First-principles data

formula; case; functional; remark; energy of the proposed path's top above the separately adsorbed products [eV]
reaction Si2H6* → 2 SiH3* on Ni/Si-terminated NiSi(111) precovered with 1.9 Me-amd per nm²; 1.54 nm² cell, Me-amd: N,N'-dimethylacetamidinate; optB88-vdW//rev-vdW-DF2; "the same calculation in rev-vdW-DF2 missed its lab check on clean surfaces' barriers; the layer rearranges into a higher form than its reference, and a lower one may exist; the search may have missed a lower arrangement of the layer; the barrier may be far too high, as the top wasn't joined to the reactant; getting through the layer probably has a higher barrier; no saddle, as the path falls straight to the products"; 1.67